First-principles data

polar orthorhombic Pca2_1 phase of HfO2 with 12.5% of its cations replaced by La clustered on neighbouring sites and 3.12% of its O sites vacant for charge compensation, stress-free, Hf28La4O62 cell, uniform polarization reversal with oxygen crossing the cation planes, through Pbcm
functional: HSE06 on r2SCAN+rVV10 geometries
remark: the polar phase is strongly distorted
calculated energy band gap (at the transition state): 4.76 eV

antipolar orthorhombic (Pbca) ZrO2 with Be on 3.12% of the cation sites and compensating vacancies on 1.56% of the O sites, clamped to the polar phase's (111) plane at +2% biaxial strain, in its own lowest orientation, one quasi-random Zr31BeO63 cell
functional: DFT-PBEsol
remark: not checked against measurements
calculated energy band gap (counting any defect levels): 3.62 eV

wurtzite ZnS with Ca on 33.3% of the cation sites, stress-free, one quasi-random Zn32Ca16S48 cell
functional: r2SCAN+rVV10
remark: the same calculation in HSE06 missed its lab check
calculated energy band gap (counting any defect levels): 2.68 eV

perovskite (CaTiO3)_8 cell with Bi occupying 2 of the Ca positions and 1 more left vacant, lowest arrangement found, stress-free, space group Pm
functional: DD-PBE0 on r2SCAN+rVV10 geometries
remark: not checked against measurements
calculated energy band gap: 3.25 eV

Ca/W co-doped tetragonal Hf0.5Zr0.5O2 (P42/nmc) with 3.12% Ca and 3.12% W on the cation sites, stress-free, one quasi-random Hf15Zr15CaWO64 cell
functional: HSE06 on r2SCAN+rVV10 geometries
remark: not checked against measurements
calculated energy band gap (counting any defect levels): 4.31 eV

Pca2₁ ZrO2 with Y on 6.25% and V on 6.25% of the cation sites, stress-free, one quasi-random Zr28Y2V2O64 cell, uniform polarization reversal through the tetragonal structure
functional: HSE06 on r2SCAN+rVV10 geometries
calculated energy band gap (at the transition state): 3.59 eV

rock salt-type AlN:In,Lu (8.33% In, 8.33% Lu, relative to all cations), stress-free, one quasi-random Al40In4Lu4N48 cell
functional: HSE06 on r2SCAN+rVV10 geometries
remark: this method missed its lab check
calculated energy band gap (counting any defect levels): 4.47 eV

NaCl-type MgO supercell (16 f.u.) with 2 Ga and 2 Li substituting for Mg, lowest arrangement found, stress-free, space group P4/mmm
functional: DFT (LDA)
remark: not checked against measurements
calculated energy band gap: 4.27 eV